DFT results

DFT (r2SCAN) predicts that rhombohedral BAl₄P₄As in R3m, No. 160 has a formation energy per atom of -0.5 eV/atom.

PET-MAD-S 1.6+D3(BJ) (machine-learned potential) gives triclinic PN₂Cl₅ in P1, No. 1 a formation energy per atom of -0.6 eV/atom.

DFT-PBEsol predicts that CsKReBr6 in F-43m (remark: not the ground state) has a formation energy per atom of -1.1 eV/atom.

BLYP gives trigonal Ta₃ZrSi₂C₆ in P3m1, No. 156 (remark: doubtful: it includes the strain energy of another functional's geometry) a formation energy per atom of -0.2 eV/atom.

PET-OMat-S (machine-learned potential) predicts that tetragonal AuBSe₂ in I4̄2d, No. 122 has a formation energy per atom of 0.1 eV/atom.

PET-OMAD-S (machine-learned potential) gives monoclinic Hf₃Se₄Te₂ in C2/m, No. 12 (remark: doubtful: it includes the strain energy of another functional's geometry) a formation energy per atom of -1.2 eV/atom.

PET-MAD-S 1.6 (machine-learned potential) predicts that tetragonal SnAg₂BeSe₄ in I4̄2m, No. 121 has a formation energy per atom of -0.4 eV/atom.

DFT (r2SCAN) gives hexagonal Ga₂CuTi₆ in P6̄2m, No. 189 a formation energy per atom of -0.3 eV/atom.

r2SCAN-L predicts that monoclinic SnNb₂Se₆ in C2/m, No. 12 (remark: doubtful: it includes the strain energy of another functional's geometry) has a formation energy per atom of -0.7 eV/atom.

DFT (LDA) gives tetragonal CuAu₂Sb in P4/mmm, No. 123 a formation energy per atom of 0.1 eV/atom.

hybrid DFT (HSE06) predicts that trigonal Zr₃Si₅C₈ in P3m1, No. 156 (remark: doubtful: it includes the strain energy of another functional's geometry) has a formation energy per atom of -0.1 eV/atom.

DFT-PBEsol predicts that tetragonal Cu₃Ba₂YO₆ has a formation energy per atom of -2.0 eV/atom.

DFT (LDA) predicts that orthorhombic Ag₃BrI₂ in Imm2, No. 44 has a formation energy per atom of -0.4 eV/atom.

SOGGA predicts that tetragonal NiCoLuAs₂ in P4/nmm, No. 129 has a formation energy per atom of -0.8 eV/atom.

OFR2 predicts that rhombohedral CuErO₃ in R3̄c, No. 167 (remark: not the ground state; doubtful: it includes the strain energy of another functional's geometry) has a formation energy per atom of -2.0 eV/atom.

r2SCAN+rVV10 predicts that triclinic PtCoSe₄ in P1, No. 1 has a formation energy per atom of -0.4 eV/atom.

SCAN gives tetragonal Ga₄Pd₃AuSr₂ in P4̄m2, No. 115 (remark: doubtful: it includes the strain energy of another functional's geometry) a formation energy per atom of -0.8 eV/atom.

DFT-PBEsol gives SrWO3 in Pm-3m a formation energy per atom of -2.5 eV/atom.

DFT-PBEsol gives tetragonal MnPb₄Se₂Te₃ in I4mm, No. 107 (remark: not the ground state) a formation energy per atom of -0.3 eV/atom.

PET-OMat-S (machine-learned potential) predicts that Sr3Ca3Sn10 in C2 has a formation energy per atom of -0.5 eV/atom.

DFT-PBEsol gives tetragonal Ni₆PdCr in P4/mmm, No. 123 a formation energy per atom of 0.0 eV/atom.

SOGGA11 gives tetragonal V₇Ge in I4/mmm, No. 139 (remark: doubtful: it includes the strain energy of another functional's geometry) a formation energy per atom of -0.1 eV/atom.

DFT (LDA) predicts that trigonal Ir₂PdSi₂ in P3̄m1, No. 164 has a formation energy per atom of -0.6 eV/atom.

MS-B86bl gives PdPtNiTe6 in P312 (remark: doubtful: it includes the strain energy of another functional's geometry) a formation energy per atom of -0.4 eV/atom.

PET-OMat-S (machine-learned potential) gives monoclinic SnCdAg₂STe₃ in Cm, No. 8 (ordered Cm structure with 50% unlike-atom pairs) a formation energy per atom of -0.3 eV/atom.

TM gives trigonal VHf₃Se₇Te in P3m1, No. 156 (remark: doubtful: it includes the strain energy of another functional's geometry) a formation energy per atom of -1.2 eV/atom.

MS-B86bl gives tetragonal Au₅Mg₂P₂ in P4/mmm, No. 123 a formation energy per atom of -0.2 eV/atom.

hybrid DFT (HSE06) gives tetragonal Cd₂Mn in P4/mmm, No. 123 (remark: not the ground state; doubtful: it includes the strain energy of another functional's geometry) a formation energy per atom of 0.2 eV/atom.

r2SCAN+D3(BJ) gives trigonal Pt₂SnS₂Se₄ in P3m1, No. 156 a formation energy per atom of -0.5 eV/atom.

hybrid DFT (HSE06) predicts that cubic Pb₂HfSrO₆ in F4̄3m, No. 216 has a formation energy per atom of -2.1 eV/atom.

DFT (r2SCAN) predicts that Pb4Sn3S7 in Imm2 has a formation energy per atom of -0.6 eV/atom.

DFT (r2SCAN) predicts that rhombohedral Fe₃Pt₂Co₃ in R3̄m, No. 166 has a formation energy per atom of -0.1 eV/atom.